We ran r2SCAN+rVV10 on the reaction N-H* + GeMe4 → N-GeMe3* + CH4 (first ligand exchange) on β-phase Si3N4(0001) at coverages of 6.0 NH2 nm⁻² and 6.0 NH nm⁻² (1.50 nm² cell) and found that its equilibrium length of the product's newly created Ge-N bond is 1.84 Å.